Computed values

Compound, Symmetry, System, Theory, Isotropic ¹⁴N hyperfine coupling a [MHz], Axial ¹⁴N hyperfine coupling b (A∥ = a + 2b) [MHz], Quadrupole coupling eQVzz/h of ¹⁴N [MHz], Net spin on the atom (in its Voronoi cell) [electrons]
wurtzite AlN, P63mc, "Ca on Al's site next to Sc on Al's site, charge +1, spin 1, about Cs symmetry, nucleus: N with 4 Al at 1.85 to 1.90 Å, 2.8 Å from the atom with the most spin, mean of 2 alike", DD-PBE0 on HSE06 geometries, 1.64, 1.65, 0.15, 0.057